compound, system, method, remark, result
reaction CH3C(CH2)CH2* → tmm* + H* on Hf/N-terminated HfN(100), tmm: trimethylenemethane, harmonic transition-state theory on optB88-vdW//rev-vdW-DF2, the same calculation in rev-vdW-DF2 missed its lab check on barriers, "log10 of the rate constant of the forward reaction in s⁻¹ at 200 °C 1.4; log10 of the rate constant of the forward reaction in s⁻¹ at 300 °C 3.4; log10 of the rate constant of the forward reaction in s⁻¹ at 400 °C 4.8; log10 of the reverse rate constant in s⁻¹ at 300 °C, per site at unit coverages 0.2"
the reaction (Cp)* → CHCHCHCHCH* on Al-terminated NiAl(100), -, harmonic transition-state theory on RPBE//rev-vdW-DF2, -, log10 of the rate constant of the forward reaction in s⁻¹ at 200 °C -3.2; log10 of the rate constant of the forward reaction in s⁻¹ at 300 °C -0.3; log10 of the rate constant of the forward reaction in s⁻¹ at 400 °C 1.8; log10 of the reverse rate constant in s⁻¹ at 300 °C 0.9
SiH₃CH₃(ads) → SiH₂CH₃(ads) + H(ads) on hexagonal MoSi₂(101̄1) (Si termination), -, harmonic transition-state theory on rev-vdW-DF2, this method missed its lab check on barriers, "log10 of the rate constant of the forward reaction in s⁻¹ at 200 °C 7.1; log10 of the rate constant of the forward reaction in s⁻¹ at 300 °C 7.9; log10 of the rate constant of the forward reaction in s⁻¹ at 400 °C 8.4; log10 of the reverse rate constant in s⁻¹ at 300 °C, per site at unit coverages 0.5; base-10 logarithm of the reactive sticking coefficient at 300 °C -4.2"
CH₂CCHC* dissociation to CHCCHC* + H* over Si-terminated HfSi(210) (lattice constants b < c < a), -, harmonic transition-state theory on rev-vdW-DF2, this method missed its lab check on barriers, "log10 of the rate constant of the forward reaction in s⁻¹ at 200 °C 0.1; log10 of the rate constant of the forward reaction in s⁻¹ at 300 °C 2.4; log10 of the rate constant of the forward reaction in s⁻¹ at 400 °C 4.0; log10 of the reverse rate constant in s⁻¹ at 300 °C, per site at unit coverages 6.9"